- gaseous TiF4(OMe2), name: (dimethyl ether)tetrafluorotitanium: ωB97M-V//ωB97X-D3(BJ) O 2p share of the orbital emptied by vertical ionization 64 %, H 1s share of the orbital emptied by vertical ionization 21 %, C 2p share of the orbital emptied by vertical ionization 9 %, root-mean-square radius of the orbital emptied by vertical ionization 1.5 Å
- a-InGaZnO (In:Ga:Zn = 1:3:6), Zn atom (bonded to 4 O and 1 H; to 4 O without the defect; 1.75 Å from the defect) at an O vacancy holding one H (charge -1; as H on metal; the missing O was bonded to 1 Ga and 3 Zn; nearest metals Zn at 1.4 Å, Zn at 1.4 Å, Zn at 1.6 Å, Zn at 3.4 Å and Zn at 3.4 Å): r2SCAN (remark: not checked against measurements; a learned potential made the glass; metals trap two of the electrons, and in HSE06 such forms are almost never as stable as charge +1; without the cell's charged background, about 0.2 eV higher per unit of positive charge; with the core hole its sign may differ) initial-state Zn 1s binding-energy shift (relative to its element's mean in the defect-free film) -0.41 eV, initial-state Zn 1s binding-energy shift (relative to the same atom without the defect) -0.19 eV
- amorphous Si3N4 with 4.3 NH2 and 4.3 NH per nm², reaction N-H* + MoO2Cl2 → N-MoO2Cl* + HCl at a full inhibitor layer of trichloro(propyl)silane (bound by Si(nPr)Cl3 + H* → SiC3H7Cl2* + HCl; 2.6 per nm²), less one molecule per cell,, 1.16 nm² cell, gas at 10 Pa: transition-state theory on rev-vdW-DF2//r2SCAN+rVV10 (remark: not checked against measurements; from a constrained structure, not a true saddle; its edge-sharing tetrahedra may be unusually reactive; one patch of a glass that a learned potential made; the slab has a lower form; with estimated vibrations) Arrhenius activation energy of the reaction from the adsorbed state (400 °C) 1.00 eV, log10 of the rate constant of the reaction from the adsorbed state in s⁻¹ (400 °C) 4.9, log10 of the reaction probability per collision (400 °C) -9.1
- Ge(GeH3)2F-H + CH3CO3H reaction (Ge–H oxidation in water, Ge cluster model), 3 further explicit waters, etchant at 1 mol/L, multistep oxidation: r2SCAN-D4/SMD//B3LYP-D4 (remark: this method missed its lab check) Gibbs energy of the reactant complex relative to the separated reactants (25 °C) 25.1 kJ/mol, Gibbs energy of the intermediate relative to the separated reactants (adduct, 25 °C) 24.7 kJ/mol, Gibbs energy of the second transition state relative to the separated reactants (Ge-O forms, H-O forms, Ge-H breaks, Ge-O breaks and O-O breaks, 25 °C) 61.1 kJ/mol, Gibbs energy of the product complex relative to the separated reactants (25 °C) -359.1 kJ/mol
- initially bare Ge(100), with buckled dimers (p(2×2)), after adsorbing 0.8 HBr per nm², 1.28 nm² cell: r2SCAN+rVV10 (remark: this method missed its lab check on level shifts) shift of the vacuum level from the unmodified surface (against the potential deep in the slab) 0.24 eV
- gas-phase reaction CoEt(CO)4 → CoEt(CO)3 + CO: a collision-limit estimate on r2SCAN-D4//PBE0-D3(BJ) (remark: not checked against measurements) log10 of an upper bound on the high-pressure rate constant in s⁻¹ (200 °C) 5.1, log10 of an upper bound on the high-pressure rate constant in s⁻¹ (300 °C) 7.3, log10 of an upper bound on the high-pressure rate constant in s⁻¹ (400 °C) 8.8
- missing oxygen atom in amorphous In-Zn oxide with an In-to-Zn atomic ratio of 1:2, Fermi level at the conduction band minimum, against ½O2: HSE06 (remark: a learned potential made the glass; not checked against measurements; some of its traps are shallow in r2SCAN, and may ionise in a larger cell) standard deviation over sites of the formation energy (charge 0) 0.34 eV
- 2H-MoS2 (space group P63/mmc) doped with 2.3×10²¹ cm⁻³ arsenic occupying 6.25% of the sulfur sites, bulk layered crystal, periodic array of neutral dopants, at the undoped r2SCAN+rVV10 lattice, no spin-orbit coupling: TASK on r2SCAN+rVV10 geometries (remark: not checked against measurements) shift of the valence band edge on doping (aligned at the host's cores) 0.244 eV, spectral weight kept by the valence band edge 90 %, share of the valence band edge on As 7.1 %, shift of the conduction band edge on doping (aligned at the host's cores) 0.026 eV, spectral weight kept by the conduction band edge 89 %, share of the conduction band edge on As 0.6 %
- second intermediate in the aqueous oxidation of the Si-Si bond of SiH2-SiH2 in the ring SiH2(SiH2)3 (a cluster model of amorphous silicon) by HO2⁻, 3 further explicit waters, etchant at 1 mol/L, multistep oxidation; at this point: with the bond broken and nothing in its place: B3LYP-D4/C-PCM Si-Si distance (bond to the leaving group) 4.333 Å
- an isolated pair of neutral F and In atoms, lowest electronic state found, relative to the separate atoms: scalar-relativistic ωB97M-V (remark: not checked against measurements) interaction energy (0.2 Å apart) 8195.8 eV, interaction energy (0.25 Å apart) 5048.3 eV, interaction energy (0.3 Å apart) 3306.8 eV, interaction energy (0.35 Å apart) 2291.2 eV, interaction energy (0.4 Å apart) 1651.2 eV, interaction energy (0.45 Å apart) 1205.6 eV
- dissociation of adsorbed W(CO)2 into adsorbed W(CO) and CO on the Si-terminated (112) surface of tetragonal WSi2: harmonic transition-state theory on RPBE//rev-vdW-DF2 log10 of the forward rate constant in s⁻¹ (200 °C) -4.2, log10 of the forward rate constant in s⁻¹ (300 °C) -1.4, log10 of the forward rate constant in s⁻¹ (400 °C) 0.6, log10 of the backward rate constant in s⁻¹ (300 °C, per site at unit coverages) 11.2
- a-InGaZnO (In:Ga:Zn = 4:2:3), O atom (bonded to 2 In and 1 Zn; 3.08 Å from the defect) at interstitial H (charge -1; as H on metal; nearest metals In at 1.9 Å, Ga at 2.0 Å, Ga at 2.1 Å, Ga at 2.8 Å and Zn at 3.4 Å): HSE06 on r2SCAN geometries (remark: such values missed their lab check; a learned potential made the glass; usually not the lowest form at this charge) quadrupole coupling C_Q of ¹⁷O 4.99 MHz